Simulation summary

NbTe2 in Pa-3 by optB88-vdW → density of states within about 0.4 eV of the Fermi level 1.372 states/eV per atom
Rh4NiAgZn6 in I4/mmm by PBEsol → density of states within about 0.4 eV of the Fermi level 0.456 states/eV per atom